We ran PBEsol on Ni_Fe in tetragonal Nb5Fe in P4/mmm (1 out of 4) and found that its density of states within about 0.4 eV of the Fermi level is 1.039 states/eV per atom, its spin polarisation near the Fermi level is 3.71 %, its net spin moment of the cell is 1.147 μB and its largest spin moment on one atom is 1.072 μB.

When monoclinic fergusonite LuNbO4 is calculated with PBEsol, the volume is 11.7 Å³ per atom.

We ran rev-vdW-DF2 on N_Se (site 3 of 4) in 4H-NbSe2 in P-6m2 (1 out of 24) and found that its density of states within about 0.4 eV of the Fermi level is 0.716 states/eV per atom.

We ran PBEsol on Tl_Cd in tetragonal CdIn2O4 in I4_1/amd (1 out of 4) (remark: doubtful) and found that its net spin moment of the cell is 0.104 μB and its largest spin moment on one atom is 0.015 μB.

We ran rev-vdW-DF2 on rhombohedral Mg3Ni2In2(10-11) surface in R-3m (film thickness 11.5 Å) (remark: doubtful: it includes the strain energy of another functional's geometry) and found that its surface energy is 1.00 J/m².

We ran AM05 on V_In^0 (site 1 of 3) in orthorhombic In2GaP3 in Pmm2 (simulation box of 24 atoms) (remark: doubtful) and found that its net spin moment of the cell is 0.000 μB and its largest spin moment on one atom is 0.000 μB.

When tetragonal AgHg2BSe4(100) surface in I-4 (film thickness 14.4 Å) is calculated with HSE06, the calculated smallest direct gap is 1.119 eV.

When orthorhombic La2PdAs(001) surface in Cmcm (film thickness 4.4 Å) is calculated with HSE06 (remark: doubtful: it includes the strain energy of another functional's geometry), the surface energy is 1.01 J/m².

When hexagonal Bi3Se3O(0001) surface in P6_3/m (film thickness 12.1 Å) is calculated with r²SCAN+rVV10, the work function is 3.91 eV.

When monoclinic Hf2TiSnTe5S3 in Pm is calculated with SevenNet-l3i5 (machine-learned potential) (remark: doubtful: it includes the strain energy of another functional's geometry), the formation energy is -0.80 eV per atom.

We ran TPSS on tetragonal B2NP(100) surface in P-4m2 (film thickness 13.0 Å) and found that its ionization energy is 4.91 eV.

We ran optB86b-vdW on a neutral Si vacancy (14-fold site) in TiTaNi2Si2 in Amm2 (24-atom cell) and found that its density of states within about 0.4 eV of the Fermi level is 0.685 states/eV per atom.

We ran r²SCAN+D3(BJ) on monoclinic Ca5As4P4 in C2/m and found that its hole mass (harmonic mean over directions) is 0.570 m_e.

We ran LDA on a neutral Sn-on-Pt antisite (11-fold site) in Pt5AlSn in P4/mmm (28-atom cell) and found that its density of states within about 0.4 eV of the Fermi level is 0.269 states/eV per atom.

We ran MS-PBEl on rhombohedral Co3AgCu3 in R3m and found that its density of states within about 0.2 eV of the Fermi level is 0.605 states/eV per atom, its spin polarisation near the Fermi level is -50.96 % and its largest spin moment on one atom is 1.808 μB.

When monoclinic Fe4ZnGa(100) surface in C2/m (film thickness 14.0 Å) is calculated with HSE06, the work function is 3.80 eV.